Simulation summary

r2SCAN+rVV10 gives the (0001) surface of Pb1 Sn1 Te2 (R-3m) (outermost layer a half-occupied layer of Sn, subsurface Te, from the bulk band edges) an electron affinity (EA) of 3.8 eV. DFT-HSE06 gives the (10-4) surface of Ba2 S2 Si1 Te2 (P2_1/m) (outermost layer Ba0.5Te0.5 (out of Ba2 S2 Si1 Te2), subsurface a half-occupied layer of Ba2 S2 Si1 Te2, Ba1.5SiTe1.5S2 (out of Ba2 S2 Si1 Te2) and Ba2 S2 Si1 Te2, from the bulk band edges) an electron affinity (EA) of 1.5 eV. DFT-r2SCAN gives the (01-12) surface of Ag1 F6 Ru1 (R-3) (outermost layer F, subsurface 2 F, from the bulk band edges) an electron affinity (EA) of 6.8 eV. DFT-r2SCAN predicts that the (110) surface of copper(I) tetracyanoborate (P-43m) (outermost layer N, subsurface C, from the bulk band edges) has an electron affinity (EA) of 3.9 eV. r2SCAN+rVV10 predicts that the (100) surface of Cu2 Hg1 Se2 Si1 Te2 (C2) (outermost layer a half-occupied layer of Cu, subsurface Te, from the bulk band edges) has an electron affinity (EA) of 4.3 eV. DFT-HSE06 gives the (210) surface of BaCu2S2 (Pnma) (ending in S over S and Ba, from the bulk band edges) an electron affinity (EA) of 2.7 eV. DFT-HSE06 gives the (101) surface of calcium molybdate (I4_1/amd) (outermost layer Ca, subsurface 2 O, from the bulk band edges) an electron affinity (EA) of 2.1 eV. r2SCAN+U gives the (001) surface of NbVO4 (C2/m) (ending in 2 O over V, from the bulk band edges) an electron affinity (EA) of 3.8 eV. DFT-r2SCAN predicts that the (100) surface of Sr2CaMoO6 (Pmmn) (ending in half a plane of O over O, Sr2CaMoO2, O and 2 O, from the bulk band edges) has an electron affinity (EA) of 3.5 eV. DFT-r2SCAN predicts that the (001) surface of Gd1 O9 Ta3 (C2/m) (outermost layer Gd, subsurface 2 O, from the bulk band edges) has an electron affinity (EA) of 3.0 eV. DFT-r2SCAN predicts that the (10-10) surface of Ga1 La3 Mn1 S7 (P6_3) (outermost layer a half-occupied layer of Mn, subsurface S, from the bulk band edges) has an electron affinity (EA) of 2.8 eV. DFT-HSE06 predicts that the (110) surface of Ca2GaNbO6 (C2/m) (ending in half a plane of Ga over O, from the bulk band edges) has an electron affinity (EA) of 1.5 eV. DFT-HSE06 gives the (10-10) surface of Sr5(PO4)3Cl (P63/m) (ending in half a plane of Sr over O, from the bulk band edges) an electron affinity (EA) of -1.0 eV. DFT-HSE06 gives the (2-1-13) surface of Bi1 Mg2 Mn1 O6 (R3) (outermost layer Mg, subsurface O, from the bulk band edges) an electron affinity (EA) of 5.4 eV. DFT-HSE06 gives the (331) surface of potassium telluride (Fm-3m) (outermost layer K, subsurface Te, from the bulk band edges) an electron affinity (EA) of 1.5 eV. DFT-r2SCAN gives the (110) surface of SrGeO3 (Pm-3m) (ending in half a plane of O over SrGeO, from the bulk band edges) an electron affinity (EA) of 6.3 eV. DFT-HSE06 predicts that the (101) surface of Ag1 Al1 Se4 Zn2 (I-42m) (outermost layer a half-occupied layer of Ag, subsurface Se, from the bulk band edges) has an electron affinity (EA) of 4.0 eV. DFT-HSE06 predicts that the (40-1) surface of Ge2 S1 Se3 (Cm) (outermost layer Se, subsurface S, from the bulk band edges) has an electron affinity (EA) of 4.5 eV. r2SCAN+rVV10 gives the (010) surface of Mg2CdZn2Se5 (Imm2) (ending in ZnSe over CdSe, from the bulk band edges) an electron affinity (EA) of 4.2 eV. DFT-HSE06 gives the (001) surface of Au1 Sb1 Te1 (C2/c) (outermost layer Sb, subsurface Au, from the bulk band edges) an electron affinity (EA) of 4.6 eV. DFT-HSE06 predicts that the (100) surface of Cd4Te3Se (Pmm2) (ending in Cd2TeSe over Cd2Te2, from the bulk band edges) has an electron affinity (EA) of 4.3 eV. DFT-HSE06 predicts that the (011) surface of C8H8Cu2N8 (P2_1/c) (outermost layer N, subsurface N2H, from the bulk band edges) has an electron affinity (EA) of 2.5 eV. DFT-r2SCAN predicts that the (110) surface of half-Heusler YNiBi (outermost layer YNiBi, subsurface YNiBi, from the bulk band edges) has an electron affinity (EA) of 3.3 eV. DFT-HSE06 gives the (111) surface of serrabrancaite (MnPO4·H2O) (outermost layer O, subsurface O, from the bulk band edges) an electron affinity (EA) of 5.3 eV.